Formula, Symmetry, System, Theory, E_form [eV]
YZnAsO, "P4/nmm, tetragonal", "V_O⁰, 32 atoms per supercell, pure elements as reference", GGA-PBE, 6.1